## (111̄) SnCd₁₅Mg₈S₂₄ surface (P1)
r²SCAN results
surface energy σ: 0.44 J/m²

## tungsten hemiboride (W₂B) (I4/mcm), (112) surface plane
RPBE results
surface energy σ: 3.15 J/m²

## (100) BiSrLi surface (Pnma)
r²SCAN results
surface energy σ: 0.67 J/m²

## sodium hexachloromolybdate(III) (Na₃MoCl₆) (P3̄1c), (101̄0) surface plane
r2SCAN+rVV10 results
surface energy σ: 0.26 J/m²

## (111) Au₂CuSbO₄ surface (P1)
r²SCAN results
surface energy σ: 0.36 J/m²

## (011) Rh₄Mg₄La₃ surface (Immm)
r²SCAN results
surface energy σ: 0.84 J/m²

## (104) Ir₂LaSi₂ surface (I4/mmm)
r²SCAN results
surface energy σ: 1.61 J/m²

## (011̄5) Fe₃MnZr₂ surface (R3̄m)
r²SCAN results
surface energy σ: 2.26 J/m²

## (110) GeSi₁₅F₆₄ surface (P4̄3m)
r2SCAN+rVV10 results
surface energy σ: 0.11 J/m²

## CdGaSbTe (Pmn21), (010) surface
r2SCAN+rVV10 results
surface energy σ: 0.37 J/m²

## (112̄2) Mn₅Ge₃ surface (P6₃/mcm)
r²SCAN results
surface energy σ: 1.20 J/m²

## FeAu (P4/mmm), (111) surface
r²SCAN results
surface energy σ: 1.44 J/m²

## (310) Sc₅Te₄ surface (I4/m)
r2SCAN+rVV10 results
surface energy σ: 0.64 J/m²

## Ag2GeTe3 (Imm2), (010) surface
r2SCAN+rVV10 results
surface energy σ: 0.33 J/m²

## (031) Ta₃Zr₂Ge₄ surface (Pnma)
r²SCAN results
surface energy σ: 1.95 J/m²

## Sb(N3)3 (P-1), (1-10) surface
r2SCAN+rVV10 results
surface energy σ: 0.18 J/m²

## Ta8Nb3W2 (P-1), (001) surface
r²SCAN results
surface energy σ: 2.74 J/m²

## (100) Ga₁₆Ir₇Sc₆ surface (Fm3̄m)
r²SCAN results
surface energy σ: 1.44 J/m²

## MgAl2GeN4 (I-42m), (111) surface
r2SCAN+rVV10 results
remark: may be polar
surface energy σ: 2.85 J/m²

## (112̄0) Ni₄CaB surface (P6/mmm), spin-unpolarized
r²SCAN results
surface energy σ: 1.98 J/m²

## La5Ge3N (Pnma), (100) surface
r2SCAN+rVV10 results
surface energy σ: 1.13 J/m²

## (110) Nb₂TaO₆ surface (P4₂/mnm)
r²SCAN results
surface energy σ: 1.16 J/m²

## Cs2Bi2O5 (P1), (011) surface
r²SCAN results
remark: may be polar
surface energy σ: 0.26 J/m²

## Cu8In7CrSe8S8 (C2), (24-1) surface
r²SCAN results
surface energy σ: 0.50 J/m²

## (112̄1) Zr₂Hf₃Sc surface (P6̄2m)
r²SCAN results
surface energy σ: 1.81 J/m²

## (100) N₄S₄O₃ surface (P2₁/c)
r2SCAN+rVV10 results
surface energy σ: 0.21 J/m²

## (1̄11) Sn₃HfCu₈S₁₂ surface (P1)
r²SCAN results
remark: may be polar
surface energy σ: 0.39 J/m²

## (11̄1) Cu₁₆CaSr₇Si₈Se₃₂ surface (P1)
r²SCAN results
surface energy σ: 0.23 J/m²

## (100) Al₃Ru₂Ni surface (Cmmm), spin-unpolarized
r²SCAN results
surface energy σ: 2.48 J/m²

## (0001) Sb₂SiSe₄ surface (R3̄m)
r2SCAN+rVV10 results
surface energy σ: 0.16 J/m²

## (100) PdMg₁₅S₁₆ surface (Im3̄m)
r²SCAN results
surface energy σ: 0.50 J/m²

## trinickel boride (Ni₃B) (Pnma), (120) surface plane, spin-unpolarized
LDA results
surface energy σ: 3.09 J/m²